{"formula": "amorphous In2O3", "case": "In atom (bonded to 5 O at 2.06 to 2.32 Å), quenched structure 3, no defects", "xc": "HSE06 on r2SCAN geometries", "remark": "such values missed their lab check, which had only other elements; a learned potential made the glass", "¹¹⁵In C_Q [MHz]": -195}